B1 Mo1 W1 (space group P4/mbm, #127), 1 + 1 superlattice; r²SCAN+SOC; V/N: 12.2 A^3/atom
Nb2 Pt3 Ru1 (space group R-3m, #166); PET-OMat-S (machine-learned potential); bulk modulus: 232 GPa